DFT results

formula & space group & system & theory & result \\
\hline
Ba$_2$AsI & R$\bar{3}$m & - & DFT-PBEsol & max. Γ phonon freq. (computed cell) 135.7 1/cm \\
ordered Cs$_{0.5}$Rb$_{0.5}$Sr$_{0.5}$Ca$_{0.5}$As & Pmm2 & - & DFT-PBEsol & max. Γ phonon freq. (computed cell) 202.3 1/cm; formation energy referenced to the P$\bar{4}$m2 phases of Rb$_2$SrCaAs$_2$ and Cs$_2$SrCaAs$_2$ 2.373 meV per atom \\
Rb2MgI3Cl & Immm & - & DFT-r2SCAN & max. Γ phonon freq. (computed cell) 253.8 1/cm \\
Ir$_2$In$_2$Al & C2/m & - & MACE-MPA-0 (machine-learned potential) & max. Γ phonon freq. (computed cell) 360.9 1/cm \\
NbVF$_6$ & I4/mmm & +0.5% uniaxial strain along [110] & DFT-r2SCAN & max. Γ phonon freq. (computed cell) 598.2 1/cm; max. atomic spin moment m$_s$ 2.253 μB; strain energy 0.306 meV per atom; stress along the uniaxial loading direction (positive for tension) 1.200 GPa \\
Ga$_4$P$_3$N & P6$_3$mc & - & DFT-r2SCAN & max. Γ phonon freq. (computed cell) 564.3 1/cm; formation energy referenced to the P63mc phases of GaN and GaP 114.1 meV per atom \\
SnGe3O8 & Immm & - & DFT-PBEsol & max. Γ phonon freq. (computed cell) 819.0 1/cm; formation energy referenced to the P42/mnm phases of GeO$_2$ and SnO$_2$ 37.81 meV per atom \\
LiCuGa$_2$S$_4$ & I$\bar{4}$2m & - & PET-OMat-S (machine-learned potential) & max. Γ phonon freq. (computed cell) 409.2 1/cm \\
Cu2Ga2Te3S & C2 & - & DFT-HSE06 & max. Γ phonon freq. (computed cell) 310.7 1/cm; formation energy referenced to the I$\bar{4}$2d phases of CuGaS$_2$ and CuGaTe$_2$ 29.38 meV per atom \\
Ag2HfBr6 & P-31m & - & r²SCAN+D3(BJ) & max. Γ phonon freq. (computed cell) 193.8 1/cm \\
beta-brass (ZnCu) & Pm$\bar{3}$m & - & PET-OMat-S (machine-learned potential) & max. Γ phonon freq. (computed cell) 220.2 1/cm \\
K$_4$NaAg$_3$O$_4$ & I$\bar{4}$2m & - & DFT-PBEsol & max. Γ phonon freq. (computed cell) 323.5 1/cm \\
Y$_5$B & C2/m & - & SevenNet-l3i5 (machine-learned potential) & max. Γ phonon freq. (computed cell) 367.5 1/cm \\
Hg$_2$MgZn$_3$S$_4$Se$_2$ & Pm & - & DFT-HSE06 & max. Γ phonon freq. (computed cell) 346.4 1/cm; formation energy referenced to the R3m phases of HgZn$_2$S$_2$Se and HgMg$_2$S$_2$Se 3.352 meV per atom \\
Na4BaSr3As4 & P-43m & - & DFT-r2SCAN & max. Γ phonon freq. (computed cell) 186.2 1/cm; formation energy referenced to the F$\bar{4}$3m phases of NaSrAs and NaBaAs 4.704 meV per atom \\
Sc3WZn2 & P4/mmm & - & PET-OMat-S (machine-learned potential) & max. Γ phonon freq. (computed cell) 228.8 1/cm \\
LiZrNO & Pmmn & - & DFT-PBEsol & max. Γ phonon freq. (computed cell) 593.1 1/cm \\
CdHg4S3Te2 & Cm & - & SG4 & max. Γ phonon freq. (computed cell) 274.7 1/cm \\
NbNi$_2$ & C2/m & - & PET-OMat-S (machine-learned potential) & max. Γ phonon freq. (computed cell) 269.7 1/cm \\
Ag2AuTlTiS4 & P-42m & - & vdW-DF3-opt2 & max. Γ phonon freq. (computed cell) 384.2 1/cm \\
ordered LiGeAs$_{0.75}$P$_{0.25}$ & R3m & - & DFT-PBEsol & max. Γ phonon freq. (computed cell) 321.3 1/cm \\
BaMgSe$_2$ & Pmmn & - & DFT-HSE06 & max. Γ phonon freq. (computed cell) 290.8 1/cm \\
ZnTlAlSeS2Te & P1 & - & DFT-HSE06 & max. Γ phonon freq. (computed cell) 426.6 1/cm; formation energy referenced to the P1 phases of ZnTlAlSe$_3$Te and ZnTlAlS$_3$Te -0.431 meV per atom \\
Ba$_2$CaSiO$_5$ & P$\bar{4}$2m & - & DFT-PBEsol & max. Γ phonon freq. (computed cell) 860.0 1/cm \\